Computed values

1. a shorted capacitor of polar (Pca21) Hf0.5Zr0.5O2 (001) between W(111) electrodes, 8 cation planes thick, ordered alloy, bcc W strained to fit the film, abrupt single-domain model, polarization counted from cubic fluorite: HSE06 band edges on the r2SCAN+rVV10 line-up (remark: this method missed its lab check; the electrode is strained by up to 6.7%) electron barrier height for polarization directed away from the interface 1.99 eV, n-type Schottky barrier with polarisation pointing towards the interface 2.60 eV, hole Schottky barrier height with polarization pointing away from the interface 3.80 eV, p-type Schottky barrier with polarisation pointing towards the interface 3.19 eV
2. short-circuited Mo(110)/Pca2_1-Hf₀.₅Zr₀.₅O₂(001)/Mo(110) heterostructure, thickness 8 cation layers, ordered alloy, bcc-Mo strained to the film's in-plane lattice, single domain, abrupt interfaces, cubic fluorite as the polarization reference, top interface enriched by 1/6 O per outermost cation, polarization pointing down: RPBE on r2SCAN+rVV10 geometries (remark: the same calculation in HSE06 missed its lab check) electron barrier height for polarization directed away from the interface 1.29 eV, n-type Schottky barrier with polarisation pointing towards the interface 1.36 eV, hole Schottky barrier height with polarization pointing away from the interface 2.86 eV, p-type Schottky barrier with polarisation pointing towards the interface 2.79 eV